Calculated properties

## GaInSe2, freestanding sheet, -0.75% biaxial strain in its plane
HSE06+D3(BJ) results
remark: doubtful
ionization energy: 6.35 eV